Calculated properties

According to r2SCAN with HSE06 band edges, Ar in an interstitial position in cuprite Cu₂O (growth conditions chosen to minimise the dopant's formation energy, Ar chemical potential 0 eV referenced to the element) (remark: a lower state may be missing; not checked against measurements) has an E_f(q = 0, E_F = E_VBM) of 3.48 eV.

According to r2SCAN with HSE06 band edges, a Ga dopant on a Mg site in MgO (dopant-favourable growth limit, (Δμ_Ga, Δμ_Mg) = (0, -2.34) eV with respect to the elements) (remark: not checked against measurements) has an E_f(q = +1, E_F = E_VBM) of -3.16 eV, an E_f(q = -1, E_F = E_VBM) of 8.22 eV and a defect formation energy with E_F halfway between the VBM and CBM of 0.11 eV.

According to HSE06, C in an interstitial position in cubic Y₂O₃ in Ia3̄ (chemical potentials referenced to the elemental phases) (remark: a lower state may be missing; not checked against measurements) has an E_f(q = -1, E_F = E_VBM) of 8.88 eV and an E_f(q = -2, E_F = E_VBM) of 13.62 eV.

At the r2SCAN with HSE06 band edges + a polaron self-interaction correction level, a La dopant on a Hf site in o-HfO₂ in Pca2₁ (dopant-favourable growth limit, (Δμ_La, Δμ_Hf) = (-8.14, -9.15) eV with respect to the elements) (remark: not checked against measurements) shows an E_f(q = 0, E_F = E_VBM) of 3.03 eV.

According to r2SCAN+rVV10 with HSE06 band edges + a hydrogenic model with r2SCAN's band mass, a C dopant on a P site in ordered InAs₀.₂₅P₀.₇₅ in P4̄3m (alloy with ordered site occupancies, growth conditions best suited to forming the defect, μ_C − μ_C(elemental) = 0 eV, μ_P − μ_P(elemental) = -0.7 eV) (remark: not checked against measurements) has an E_f(q = 0, E_F = E_VBM) of 3.01 eV.

At the r2SCAN with HSE06 band edges level, Li in an interstitial position in Si (growth conditions chosen to minimise the dopant's formation energy, Li chemical potential -0.42 eV referenced to the element) (remark: a lower state may be missing; not checked against measurements) shows an E_f(q = +1, E_F = E_VBM) of -0.20 eV and a defect formation energy with E_F halfway between the VBM and CBM of 0.37 eV.

At the r2SCAN with HSE06 band edges level, an As dopant on an Al site in YAl₃N₄ in Cm (ordered alloy, 2a site coordinated by 4 N at an average distance of 1.96 Å, under the growth conditions most favorable for this defect, Δμ_As = -0.75 eV and Δμ_Al = -2.23 eV relative to the elemental phases) (remark: the host itself is unstable; the chemical potentials are unsure; an unsure finite-size correction; not checked against measurements) shows an E_f(q = -4, E_F = E_VBM) of 15.88 eV.

At the r2SCAN with HSE06 band edges level, a S dopant on an O site in hexagonal La₂O₃ (1a position, first shell 6 La + 6 O at mean distance 2.94 Å, under the most favourable growth conditions, chemical potentials vs the elements: S -5.01 eV, O -6.12 eV) (remark: the defect may not keep this charge in a larger cell; not checked against measurements) shows an E_f(q = -1, E_F = E_VBM) of 6.43 eV and an E_f(q = -2, E_F = E_VBM) of 11.81 eV.

According to r2SCAN with HSE06 band edges + a hydrogenic model with r2SCAN's band mass, Cl on O's site in rutile SnO2 in P42/mnm (in the growth that favours it most, with chemical potentials relative to the elements of -1.71 eV for Cl and -2.81 eV for O) (remark: not converged with the cell's size; not checked against measurements) has an E_f(q = 0, E_F = E_VBM) of 2.66 eV.

At the r2SCAN with HSE06 band edges level, a P dopant on a Si site in sinoite (Si₂ON₂) (dopant-favourable growth limit, (Δμ_P, Δμ_Si) = (0, -1.69) eV with respect to the elements) (remark: not checked against measurements) shows an E_f(q = +1, E_F = E_VBM) of -1.96 eV, an E_f(q = 0, E_F = E_VBM) of 3.38 eV, an E_f(q = -1, E_F = E_VBM) of 7.48 eV and a defect formation energy with E_F halfway between the VBM and CBM of 1.35 eV.

According to r2SCAN with HSE06 band edges, a C dopant on a Si site in HfSiO₄ in I4₁/amd (dopant-favourable growth limit, (Δμ_C, Δμ_Si) = (-1.89, -7.1) eV with respect to the elements) (remark: not checked against measurements) has an E_f(q = 0, E_F = E_VBM) of 1.17 eV, an E_f(q = -1, E_F = E_VBM) of 7.10 eV, an E_f(q = -2, E_F = E_VBM) of 12.03 eV and a defect formation energy with E_F halfway between the VBM and CBM of 1.17 eV.

At the HSE06 level, a Pd dopant on a Ti site in rutile TiO₂ in P4₂/mnm (chemical potentials referenced to the elemental phases) (remark: a lower state may be missing; a hybrid suits this metal reservoir poorly; not checked against measurements) shows an E_f(q = -4, E_F = E_VBM) of 19.29 eV.

According to r2SCAN with HSE06 band edges, an Al dopant on a C site in 4H-SiC (site 2b, first shell 4 × Si at 1.88 Å on average, in the dopant's best-case growth limit, with Al at 0 eV and C at -0.59 eV versus their elemental reference phases) (remark: a lower state may be missing; an unsure finite-size correction; not checked against measurements) has an E_f(q = +5, E_F = E_VBM) of 3.74 eV and an E_f(q = +3, E_F = E_VBM) of 4.28 eV.

At the HSE06 level, a Mo dopant on a Be site in wurtzite BeO in P6₃mc (chemical potentials referenced to the elemental phases) (remark: a hybrid suits this metal reservoir poorly; not checked against measurements) shows an E_f(q = 0, E_F = E_VBM) of 9.29 eV, an E_f(q = -1, E_F = E_VBM) of 16.11 eV, an E_f(q = -2, E_F = E_VBM) of 24.35 eV and an E_f(q = -3, E_F = E_VBM) of 32.82 eV.

At the r2SCAN with HSE06 band edges level, a W dopant on a Ga site in GaAs (dopant-favourable growth limit, (Δμ_W, Δμ_Ga) = (0, -0.75) eV with respect to the elements) (remark: the defect may not keep this charge in a larger cell; not checked against measurements) shows an E_f(q = -2, E_F = E_VBM) of 5.94 eV.

According to r2SCAN+rVV10 with HSE06 band edges, a F dopant on a Se site in monoclinic As₂Se₃ in P2₁/c (2-fold As-coordinated 4e site, d_avg = 2.41 Å, growth conditions minimizing the formation energy, μ_F = -3.07 eV and μ_Se = -0.23 eV with the elemental references set to zero) (remark: not checked against measurements) has an E_f(q = +1, E_F = E_VBM) of 0.23 eV, an E_f(q = 0, E_F = E_VBM) of 1.12 eV, an E_f(q = -1, E_F = E_VBM) of 2.25 eV and a defect formation energy with E_F halfway between the VBM and CBM of 1.12 eV.

According to r2SCAN with HSE06 band edges, H in an interstitial position in ordered Sc₀.₁₂₅Al₀.₈₇₅N in Cm (ordered alloy, under the most favorable growth conditions for the defect, Δμ_H = -0.71 eV relative to the elemental phase) (remark: a lower state may be missing; not checked against measurements) has an E_f(q = +1, E_F = E_VBM) of -1.11 eV, an E_f(q = -1, E_F = E_VBM) of 5.55 eV and a defect formation energy with E_F halfway between the VBM and CBM of 1.56 eV.

According to r2SCAN with HSE06 band edges, interstitial W in ferroelectric LiNbO3 in R3c (in the growth that favours it most, with chemical potentials relative to the elements of 0 eV for W) (remark: a lower state may be missing; the guest may have taken a host atom's site; not checked against measurements) has an E_f(q = +2, E_F = E_VBM) of -4.93 eV.

At the r2SCAN+rVV10 with HSE06 band edges level, a Si dopant on an As site in ordered In₀.₇₅Al₀.₂₅As in P4̄3m (alloy with ordered site occupancies, growth conditions best suited to forming the defect, μ_Si − μ_Si(elemental) = 0 eV, μ_As − μ_As(elemental) = -0.72 eV) (remark: not converged with the cell's size; not checked against measurements) shows an E_f(q = 0, E_F = E_VBM) of 1.48 eV.

At the r2SCAN with HSE06 band edges level, a Ru dopant on a Zr site in m-ZrO₂ (dopant-favourable growth limit, (Δμ_Ru, Δμ_Zr) = (0, -7.65) eV with respect to the elements) (remark: an unsure finite-size correction; not checked against measurements) shows an E_f(q = -4, E_F = E_VBM) of 17.73 eV.

At the r2SCAN with HSE06 band edges level, Mo on Al's site in CuAu-ordered GaAlAs2 in P-4m2 (an ordered alloy, in the growth that favours it most, with chemical potentials relative to the elements of -0.36 eV for Mo and -0.99 eV for Al) (remark: not checked against measurements) shows an E_f(q = +3, E_F = E_VBM) of 2.41 eV, an E_f(q = +2, E_F = E_VBM) of 1.79 eV, an E_f(q = +1, E_F = E_VBM) of 1.43 eV, an E_f(q = 0, E_F = E_VBM) of 2.46 eV, an E_f(q = -1, E_F = E_VBM) of 4.02 eV and an E_f(q = -2, E_F = E_VBM) of 6.41 eV.

At the r2SCAN with HSE06 band edges level, H in an interstitial position in ZnO (growth conditions chosen to minimise the dopant's formation energy, H chemical potential -0.71 eV referenced to the element) (remark: not checked against measurements) shows an E_f(q = +1, E_F = E_VBM) of -0.87 eV and a defect formation energy with E_F halfway between the VBM and CBM of 0.41 eV.

At the r2SCAN with HSE06 band edges level, a Pd dopant on a Si site in quartz (SiO₂) in P3₂21 (dopant-favourable growth limit, (Δμ_Pd, Δμ_Si) = (-0.08, -6.86) eV with respect to the elements) (remark: not converged with the cell's size; not checked against measurements) shows an E_f(q = +2, E_F = E_VBM) of 3.39 eV, an E_f(q = +1, E_F = E_VBM) of 3.52 eV, an E_f(q = 0, E_F = E_VBM) of 4.89 eV, an E_f(q = -1, E_F = E_VBM) of 8.00 eV, an E_f(q = -2, E_F = E_VBM) of 13.41 eV and a defect formation energy with E_F halfway between the VBM and CBM of 4.11 eV.

At the r2SCAN with HSE06 band edges level, a Ga dopant on a Pb site in ordered PbZr₀.₅Ti₀.₅O₃ in R3m (at the 3a Wyckoff position, CN = 9 (O), d_avg = 2.77 Å, growth conditions most favourable for incorporation, Δμ(Ga) = -1.48 eV, Δμ(Pb) = 0 eV, zero = pure element) (remark: not checked against measurements) shows an E_f(q = +1, E_F = E_VBM) of 0.00 eV, an E_f(q = 0, E_F = E_VBM) of 2.38 eV, an E_f(q = -1, E_F = E_VBM) of 4.59 eV and a defect formation energy with E_F halfway between the VBM and CBM of 1.94 eV.

At the r2SCAN+rVV10 with HSE06 band edges level, Si in an interstitial position in GeAsSe in Pnna (growth conditions chosen to minimise the dopant's formation energy, Si chemical potential -0.51 eV referenced to the element) (remark: a lower state may be missing; an unsure finite-size correction; not checked against measurements) shows an E_f(q = +4, E_F = E_VBM) of 0.84 eV.

According to r2SCAN+rVV10 with HSE06 band edges, an Er dopant on a W site in 2H-WSe₂ in P6₃/mmc (for atomic reservoirs at Δμ(Er) = 0 eV and Δμ(W) = 0 eV, zero being the pure element) (remark: the guest's 4f shell is frozen; not checked against measurements) has an E_f(q = +1, E_F = E_VBM) of -0.28 eV, an E_f(q = 0, E_F = E_VBM) of -0.36 eV, an E_f(q = -1, E_F = E_VBM) of 0.07 eV, an E_f(q = -2, E_F = E_VBM) of 0.90 eV, an E_f(q = -3, E_F = E_VBM) of 2.27 eV and a defect formation energy with E_F halfway between the VBM and CBM of -0.68 eV.

According to r2SCAN with HSE06 band edges, a Mo dopant on a Ta site in orthorhombic Ta₃N₅ (occupying 8f with 6 N neighbours averaging 2.09 Å, Mo at -0.08 eV and Ta at -1.68 eV relative to the elemental phases) (remark: not checked against measurements) has an E_f(q = +1, E_F = E_VBM) of -0.29 eV, an E_f(q = 0, E_F = E_VBM) of 1.48 eV, an E_f(q = -1, E_F = E_VBM) of 3.47 eV, an E_f(q = -2, E_F = E_VBM) of 5.84 eV, an E_f(q = -3, E_F = E_VBM) of 8.15 eV and a defect formation energy with E_F halfway between the VBM and CBM of 0.84 eV.

According to r2SCAN+rVV10 with HSE06 band edges + a hydrogenic model with r2SCAN's band mass, an As dopant on a Te site in rhombohedral Sb₂Te₃ (at the 6c position, 3 × Sb at ⟨d⟩ = 3.00 Å, under the growth limit most favourable to the dopant (Δμ_As = 0 eV, Δμ_Te = -0.2 eV, zero = pure element)) (remark: an unsure finite-size correction; not checked against measurements) has an E_f(q = 0, E_F = E_VBM) of 0.32 eV.

According to r2SCAN with HSE06 band edges, a P dopant on a Ge site in zinc-blende Ge₀.₅Si₀.₅ (dopant-favourable growth limit, (Δμ_P, Δμ_Ge) = (-0.36, 0) eV with respect to the elements) (remark: not converged with the cell's size; not checked against measurements) has an E_f(q = 0, E_F = E_VBM) of 1.06 eV.

According to r2SCAN with HSE06 band edges + a hydrogenic model with r2SCAN's band mass, a Hf dopant on an In site in InN (for atomic reservoirs at Δμ(Hf) = -4.1 eV and Δμ(In) = 0 eV, zero being the pure element) (remark: an unsure finite-size correction; not checked against measurements) has an E_f(q = 0, E_F = E_VBM) of -0.64 eV.

At the r2SCAN with HSE06 band edges level, a Sb dopant on a Zr site in ordered Hf₀.₅Zr₀.₅O₂ in P2₁ (alloy with ordered site occupancies, growth conditions best suited to forming the defect, μ_Sb − μ_Sb(elemental) = -0.57 eV, μ_Zr − μ_Zr(elemental) = -7.32 eV) (remark: not checked against measurements) shows an E_f(q = +1, E_F = E_VBM) of -2.14 eV, an E_f(q = 0, E_F = E_VBM) of 1.26 eV, an E_f(q = -1, E_F = E_VBM) of 4.17 eV and a defect formation energy with E_F halfway between the VBM and CBM of 0.71 eV.

At the r2SCAN+rVV10 with HSE06 band edges level, a Sc dopant on a B site in h-BN in P6₃/mmc (dopant-favourable growth limit, (Δμ_Sc, Δμ_B) = (-2.06, -0.35) eV with respect to the elements) (remark: not converged with the cell's size; not checked against measurements) shows an E_f(q = 0, E_F = E_VBM) of 4.16 eV, an E_f(q = -1, E_F = E_VBM) of 9.13 eV, an E_f(q = -2, E_F = E_VBM) of 15.00 eV and a defect formation energy with E_F halfway between the VBM and CBM of 4.16 eV.